HSE06 ΔSCF on r²SCAN geometries predicts that Ti replacing Hf neighboring the O vacancy in hafnon (hafnium silicate) (charge 0, atom: Ti with 7 O at 2.02 to 2.24 Å, part of the defect) (remark: such values missed their lab check, which had only other elements; less sure, as charge may have moved towards the hole) has a Ti 2p core-level binding energy shift relative to substitutional Ti on the Hf site in charge state 0 of -1.37 eV.

DD-r²SCAN gives Tc replacing Si in β-silicon nitride (space group P63/m) (spin state with total moment 1 μB for defect charge +2 and 2 μB for defect charge +1) a (2+/1+) thermodynamic transition level above the valence band edge of 0.55 eV and a (2+/1+) thermodynamic transition level below the conduction band edge of 6.41 eV.

LC-ωPBE-D3(BJ)/SMD//B3LYP-D4 gives the aqueous reaction CH3C(O)OOH + GeF(OH)(GeH3)2 → CH3COOH + GeF(OH)(GeH3)(OGeH3) (undissociated molecules at 1 mol/L in pure water, no explicit solvent) (remark: checked against only a few measurements) a free-energy change ΔG from reactants to products at 25 °C of -379.3 kJ/mol.

DD-RSH-CAM predicts that Re on Zr's site in HfZrO4 (space group Cmmm) has a zero-phonon energy for electron capture at a centre of charge +1 of 3.61 eV, a lattice reorganization energy λ (e⁻ capture, initial q = +1) of 1.17 eV, a mean phonon energy of the q → q − 1 electron-capture transition with q = +1 of 87 meV, a lower bound on the electron–phonon coupling strength (Huang–Rhys S) for electron capture at defect charge +1 of 13.4, a classical CC-diagram barrier to nonradiative electron trapping by a defect of charge +1 of 1.28 eV and a peak emission energy E_em for electron capture at charge +1 (if radiative) of 2.44 eV.

LAK with a full core hole on r²SCAN geometries predicts that the O atom (of those within 4 Å) whose 1s level changes most at an O vacancy (charge +2) in am-Ga2O3 (remark: such values missed their lab check; a learned potential made the glass; some sites aren't minima in HSE06; some sites include a lasting rearrangement of the glass) has an E_centroid (O K-edge XAS, 528–548 eV, 1 eV broadening, calibrated to expt. ZnO peak, avg. of 39 sites) of 538.71 eV, a lowest of 39 site-resolved oxygen K-edge absorption centroids (taken from 528 to 548 eV, spectra broadened by 1 eV and calibrated to the experimental ZnO peak) of 538.28 eV, a centre of gravity of the oxygen K-edge X-ray absorption from 528 to 548 eV, with 1 eV broadening and the energy scale set by the measured ZnO peak, largest of 39 site values of 539.11 eV, a site-to-site scatter of the normalized first moment of the O K-edge absorption spectrum (1σ, 39 sites) of 0.22 eV, a 34-site mean of the normalised first moment M_1/M_0 of the O K-edge XAS for absorbers bonded to 3 Ga (528–548 eV integration window, 1 eV broadening, calibrated against the measured ZnO peak) of 538.74 eV and a 3-site mean of the normalised first moment M_1/M_0 of the O K-edge XAS for absorbers bonded to 4 Ga (528–548 eV integration window, 1 eV broadening, calibrated against the measured ZnO peak) of 538.55 eV.

binary-encounter-Bethe (BEB) theory on G0W0 levels//ωB97X-D3(BJ) gives gaseous RuF(NH2) (name: amidofluororuthenium) (remark: not checked against measurements) a peak total electron-impact ionisation cross-section of 10.0 Å² and an electron impact energy at maximum σ_ion of 85 eV.

r²SCAN predicts that an ordered alloy with S on 1 of 16 W sites in W (space group Im-3m) (neutral W15S cell of symmetry P4mm, in tension along [100], other stresses relaxed) (remark: the cell distorts with no load, and only one orientation of that was followed) has a stored elastic energy at 11.2% elongation of 157.2 meV/atom, a stored elastic energy at 12.5% elongation of 186.2 meV/atom, a stored elastic energy at 15% elongation of 238.6 meV/atom, a stored elastic energy at 17.5% elongation of 290.3 meV/atom and a stored elastic energy at 20% elongation of 340.5 meV/atom.

r²SCAN+rVV10 predicts that a loss peak (mostly the Ge-H stretch of GeH bonded to three Si) in the infrared difference spectrum (after less before, reacting groups only, field normal to the surface, 20 cm-1 line width) of the step H* + H* → H2(g) (at an adatom and the nearest rest atom (Si-H and Ge-H)) on otherwise clean Si(111)-2×2 with adatoms (1.5 nm² cell) (remark: the product may have lower forms) has a harmonic vibrational wavenumber ν̃ of 2072 1/cm.

HSE06 predicts that Mn replacing Ga neighboring the Ga vacancy in gallium nitride (charge 0, spin 5/2, about Cs symmetry, nucleus: Ga with 4 N at 1.93 to 1.95 Å, 3.21 Å from the atom with the most spin, mean of 2 alike) (remark: may be spin-contaminated; the isotropic part lacks core polarization) has a smallest-magnitude principal value of the ⁶⁹Ga hyperfine tensor of 9.37 MHz, a gallium-69 hyperfine parameter along the principal axis of second-strongest coupling of 10.3 MHz and a principal value of A(⁶⁹Ga) with the greatest magnitude of 12.3 MHz.

r²SCAN gives tin interstitial in amorphous Ru72B28 (initially placed in the largest voids and relaxed, averaged over sites) (remark: a learned potential made the glass) a Bader charge of Sn at rest of 0.71 e, a Sn Bader volume at the local minimum of 14.8 Å^3, a magnetic moment of Sn at rest of 0 μ_B and a minimum interatomic distance to Sn at its resting site of 2.54 Å.

PBE0-D3(BJ) on r²SCAN+rVV10 geometries gives one Kr atom in amorphous Ta2O5 (at one cell's lowest site, centred 2.58 Å from the nearest atom of the undisturbed glass, closest contact Kr to O 2.81 Å) (remark: not checked against measurements; a learned potential made the glass) an incorporation energy E_inc (free-gas reference, negative means bound) of 0.57 eV.

HSE06 gives Ir replacing Zn in cubic ordered Mg0.25Zn0.75Se (space group P-43m) (chemically ordered alloy) a 300 K emission peak width (FWHM) for capture of a CBM electron by the +1 charge state of 0.36 eV.